crystal & symmetry & case & functional & remark & result \\
\hline
Ba$_3$SbO$_6$ & R$\bar{3}$ & neutral interstitial O, 30-atom cell & r2SCAN & - & density of states N(E) averaged over approximately E$_F$ ± 0.4 eV 0.527 states/eV per atom \\
(1 0 0) KBiO$_2$ surface & C2/c & 15.9 Å film & PBEsol & - & surface energy 0.47 J m-2 \\
Pt$_3$In$_2$ & P6$_3$/mmc & Hf incorporated on the In sublattice (site 2 of 3), 1 in 16 & SG4 & - & density of states N(E) averaged over approximately E$_F$ ± 0.4 eV 0.254 states/eV per atom \\
Ti$_3$CoPd$_2$ & P4/mmm & - & PBEsol & - & lattice constant a 2.799 Å; lattice parameter c 10.88 Å; density 8.098 g cm⁻³; average nearest-neighbor distance 2.646 Å; shortest nearest-neighbor distance 2.539 Å \\
Al5N4As & Cm & C substituting for N (site 1 of 2), 1 in 12 & HSE06 & - & density of states N(E) averaged over approximately E$_F$ ± 0.4 eV 0.034 states/eV per atom \\
Pb$_8$S$_5$Se$_3$ & Cm & Sb incorporated on the Se sublattice (site 3 of 3), 16.7% Sb & r2SCAN+rVV10 & doubtful & cell spin magnetic moment 0.168 Bohr magnetons; max. atomic spin moment m$_s$ 0.046 Bohr magnetons \\
Sr$_5$Al$_5$Sn & P$\bar{6}$m2 & Pb incorporated on the Al sublattice (3-fold site), 1 in 20 & rev-vdW-DF2 & doubtful: it includes the strain energy of another functional's geometry & substitution energy E$_{sub}$ -0.23 eV \\
(1 1 0) CaMgGa$_2$ surface & Fm$\bar{3}$m & 4.9 Å film & SG4 & - & calculated band gap 0.00 eV \\
(1 1 0) Co$_2$Ge$_3$O$_8$ surface & C2/m & 14.7 Å film & PET-OMat-S (machine-learned potential) & - & surface energy 1.00 J m-2 \\
Yb$_3$Pt$_4$ & R$\bar{3}$ & neutral vacancy on the Pt sublattice (site 1 of 3), 28-atom cell & HSE06 & doubtful: the average over energy may be far from the value at the Fermi level itself, and can even change the other way & density of states N(E) averaged over approximately E$_F$ ± 0.4 eV 1.334 states/eV per atom \\
(1 0 0) DyAgTe$_2$ surface & P$\bar{4}$2$_1$m & 3.5 Å film & LDA & - & ionisation energy 5.13 eV \\
AlB3N3As & Pm & S substituting for N (site 3 of 3), 1 in 12 & PBEsol & - & density of states N(E) averaged over approximately E$_F$ ± 0.4 eV 0.189 states/eV per atom \\